the reaction MoO2Cl2* → MoOCl2* + O* on Mo(110) precovered with 3.6 C2H5 per nm², 1.12 nm² cell | rev-vdW-DF2 (remark: this method missed its lab check on clean surfaces' barriers; the layer rearranges into a higher form than its reference, and a lower one may exist) | energy of the transition state relative to the gas-phase reactant: -4.51 eV | energy of the transition state less that on the clean surface, both relative to the gas: 0.19 eV
reaction HCOOH* → HCO* + OH* on Rh(111) precovered with 1.9 (MeCp) per nm², slab cell with a surface area of 1.57 nm² | r²SCAN+rVV10//rev-vdW-DF2 (remark: the same calculation in rev-vdW-DF2 missed its lab check on clean surfaces' barriers; any barrier to entering the layer is left out; the slab's lower magnetic state isn't used) | energy of the transition state relative to the gas-phase reactant: -0.51 eV
reaction Ru(dmpd)2* → Ru(CH3C(CH)CHC(CH2)CH3)(dmpd)* + H* on Ru(10-15) precovered with 11.8 H per nm², 1.69 nm² cell, dmpd: 2,4-dimethylpentadienyl | rev-vdW-DF2 (remark: this method missed its lab check on clean surfaces' barriers) | energy of the transition state relative to the gas-phase reactant: -2.32 eV
dissociation of adsorbed CH3OH into adsorbed CH2OH and H on Ir(111) with 1.9 preadsorbed Cp ligands per nm², slab cell with a surface area of 1.61 nm² | r²SCAN+rVV10//rev-vdW-DF2 (remark: the same calculation in rev-vdW-DF2 missed its lab check on clean surfaces' barriers; the layer has a lower arrangement that the search missed; any barrier to entering the layer is left out) | energy of the transition state relative to the gas-phase reactant: 0.03 eV